First-principles data

When CuZn₂GaTe₄ (space group I4̄2m, no. 121) is calculated with r2SCAN, the high-frequency dielectric constant ε_∞ (r2SCAN) is 9.38. When NaAu₂Zn₉ (space group I4₁/amd, no. 141) is calculated with r2SCAN, the enthalpy of formation is -0.16 eV atom⁻¹.